First-principles data

According to vdW-DF2, ordered InSe<sub>1.25</sub>S<sub>0.75</sub> (space group No. 8) (ordering with Cm symmetry, 52% of pairs unlike) (remark: doubtful: it includes the strain energy of another functional's geometry) has a ΔE relative to the Cm ordered structure (44% unlike pairs) of -3.081 meV atom⁻¹.

According to r²SCAN, Ga<sub>2</sub>AlN<sub>3</sub> (space group No. 8) (ordering with Cm symmetry, 39% of pairs unlike) has a ΔE relative to the Cm ordered structure (44% unlike pairs) of -0.709 meV atom⁻¹.

At the Stillinger-Weber (force field) level, ordered ZnS<sub>0.5</sub>Se<sub>0.5</sub> (space group No. 8) shows a ΔE relative to the Cm ordered structure (44% unlike pairs) of 0.685 meV atom⁻¹.

According to HSE06+D3(BJ), HfZr2S2Te3Se (space group P1) (Cm order with 31% unlike pairs) (remark: doubtful: it includes the strain energy of another functional's geometry) has a ΔE relative to the Cm ordered structure (44% unlike pairs) of 3.563 meV atom⁻¹.

According to GGA-PBEsol, Ga2AlP3 (space group Cm) (Cm order with 50% unlike pairs) has a ΔE relative to the Cm ordered structure (44% unlike pairs) of 0.225 meV atom⁻¹.

According to HSE, B2SbAs (space group Cm) (Cm order with 56% unlike pairs) has a ΔE relative to the Cm ordered structure (44% unlike pairs) of -11.18 meV atom⁻¹.

According to HSE, Ba<sub>4</sub>Hg<sub>2</sub>AsP<sub>3</sub> (space group No. 1) (ordering with P1 symmetry, 44% of pairs unlike) has a ΔE relative to the Cm ordered structure (44% unlike pairs) of 3.584 meV atom⁻¹.